La₅CuIn₄ [No. 123] was studied in r²SCAN, where its La–Cu nearest-neighbor distance equals 3.17 angstrom and its La–In nearest-neighbor distance equals 3.43 angstrom.
Within r²SCAN, CaGaGe [No. 194] is found to have a number of 4p electrons per germanium atom in filled states of 3.4 and a DOS-weighted average of E − EF over occupied Ge 4p states of -3.09 eV.
Mn₃O₂F₄ [No. 5] was studied in r2SCAN+U, where its number of 3d electrons per manganese atom in filled states equals 4.9, its DOS-weighted average of E − EF over occupied Mn 3d states equals -4.00 eV, its number of 2p electrons per oxygen atom in filled states equals 5.1, its DOS-weighted average of E − EF over occupied O 2p states equals -3.86 eV, its number of 2p electrons per fluorine atom in filled states equals 5.7 and its DOS-weighted average of E − EF over occupied F 2p states equals -5.90 eV.
Within r2SCAN+U+rVV10 shifted to the HSE06 gap, MnFeCl₅ [No. 15] is found to have a refractive index extrapolated to infinite wavelength of 1.95, an electronic dielectric constant of 3.82, a refractive index at 589 nm of 2.36, a zero-frequency electronic birefringence Δn(0) of 0.065, a birefringence value (Δn) at λ = 589 nm of 0.528 and a photon energy at which the direct absorption coefficient reaches 1 μm⁻¹ of 1.93 eV.